DFT results

Formula  Space group  Theory  Formation energy [eV/atom]
Zn5Tl2S8  I-4m2  r²SCAN  -0.71